Calculated properties

crystal  symmetry  functional  total magnetic moment per atom [μB/atom]
LaPd2  Cmcm  r²SCAN  0.00
scandium hafnium sulfide Sc4Hf3S12  C2/m  r²SCAN+D4  0.00